Simulation summary

crystal; symmetry; case; functional; result
zinc-blende MgSe; F-43m, #216; sheared by +1.12% between the [001] and [110] axes; DFT-HSE06; "mean nearest-neighbor separation 2.575 angstrom; shortest bond length from Mg to its first coordination sphere 2.575 angstrom; longest center-to-vertex distance in the Mg coordination polyhedron 2.582 angstrom"
Au3Cu; P63/mmc; -; DFT-HSE06; "electronic DOS in a window of about ±0.2 eV centered on the Fermi energy 0.267 states/eV per atom; energy difference ΔE with respect to the Pm-3m phase 11.98 meV atom⁻¹"
indium gallium selenide (InGaSe₂); Fd-3m, #227; -; PET-OMat-S (machine-learned potential); "polycrystalline shear wave velocity 1.856 km/s; θD^el 212.7 K"
Mo3S4Se2; Cm; +3% biaxial strain in the (001) plane, other dimensions held; r2SCAN+rVV10; calculated direct band gap 1.401 eV